{"formula": "3C-silicon carbide", "sg": "F4̄3m", "case": "Pt_Si, 3C polytype, charge -1, spin 3/2, about Td symmetry, nucleus: Si with 4 C at 1.87 to 1.89 Å, 6.17 Å from the atom with the most spin, mean of 12 alike", "xc": "r2SCAN on HSE06 geometries", "remark": "the isotropic part lacks core polarization", "isotropic hyperfine constant a(²⁹Si) [MHz]": -0.85, "axial spin-dipolar term b of the ²⁹Si A-tensor (A∥ = a_iso + 2b) [MHz]": -0.29}
{"formula": "silicon-I", "case": "nearest-neighbor S_Si–Niᵢ pair, charge +1, spin 1/2, about C1 symmetry, nucleus: Si with 4 Si at 2.34 to 2.36 Å, 7.01 Å from the atom with the most spin", "xc": "PBEsol on HSE06 geometries", "remark": "the isotropic part lacks core polarization", "isotropic hyperfine constant a(²⁹Si) [MHz]": -13.0, "axial spin-dipolar term b of the ²⁹Si A-tensor (A∥ = a_iso + 2b) [MHz]": -0.50}
{"formula": "alpha-quartz SiO2", "sg": "P3221", "case": "Al on Si's site next to Hf on Si's site, charge 0, spin 1/2, about C1 symmetry, nucleus: Si with 4 O at 1.60 to 1.62 Å, 3.48 Å from the atom with the most spin", "xc": "DD-PBE0 on HSE06 geometries", "remark": "HSE06, which gave the structure, may spread the hole too far; the isotropic part lacks core polarization", "isotropic hyperfine constant a(²⁹Si) [MHz]": 9.55, "axial spin-dipolar term b of the ²⁹Si A-tensor (A∥ = a_iso + 2b) [MHz]": -0.67}
{"formula": "β-silicon nitride", "case": "Cd_Si, charge 0, spin 1, about Cs symmetry, nucleus: Si with 4 N at 1.72 to 1.73 Å, 1.73 Å from the atom with the most spin", "xc": "PBEsol on HSE06 geometries", "remark": "the isotropic part lacks core polarization", "isotropic hyperfine constant a(²⁹Si) [MHz]": 10.1, "axial spin-dipolar term b of the ²⁹Si A-tensor (A∥ = a_iso + 2b) [MHz]": -0.15}
{"formula": "zircon-type hafnium silicate", "case": "nearest-neighbor Si_Hf–V_Hf pair, charge 0, spin 1, about C1 symmetry, nucleus: Si with 4 O at 1.61 to 1.70 Å, 1.7 Å from the atom with the most spin", "xc": "DD-PBE0 on HSE06 geometries", "remark": "the isotropic part lacks core polarization", "isotropic hyperfine constant a(²⁹Si) [MHz]": 16.3, "axial spin-dipolar term b of the ²⁹Si A-tensor (A∥ = a_iso + 2b) [MHz]": -0.54}
{"formula": "ZrSiO4", "sg": "I41/amd", "case": "Y on Zr's site next to interstitial H, charge -1, spin 1/2, about C1 symmetry, nucleus: Si with 4 O at 1.59 to 1.68 Å, 3.9 Å from the atom with the most spin", "xc": "HSE06 hybrid DFT", "remark": "this charge is never the stable one; the isotropic part lacks core polarization", "isotropic hyperfine constant a(²⁹Si) [MHz]": -6.69, "axial spin-dipolar term b of the ²⁹Si A-tensor (A∥ = a_iso + 2b) [MHz]": -0.54}
{"formula": "zinc-blende SiGe", "case": "Ag_Si, an ordered alloy, charge -1, spin 1, about C3v symmetry, nucleus: Si with 4 Ge at 2.39 to 2.41 Å, 3.9 Å from the atom with the most spin, mean of 6 alike", "xc": "DD-PBE0 on HSE06 geometries", "remark": "the ground state is unsure; the isotropic part lacks core polarization", "isotropic hyperfine constant a(²⁹Si) [MHz]": -5.62, "axial spin-dipolar term b of the ²⁹Si A-tensor (A∥ = a_iso + 2b) [MHz]": -1.97}
{"formula": "α-aluminum oxide", "sg": "R3̄c", "case": "nearest-neighbor C_Al–Si_Al pair, charge +1, spin 1/2, about C3 symmetry, nucleus: Si with 6 O at 1.77 to 1.87 Å, part of the defect, 3.58 Å from the atom with the most spin", "xc": "DD-PBE0 on HSE06 geometries", "remark": "the isotropic part lacks core polarization", "isotropic hyperfine constant a(²⁹Si) [MHz]": -0.64, "axial spin-dipolar term b of the ²⁹Si A-tensor (A∥ = a_iso + 2b) [MHz]": -0.26}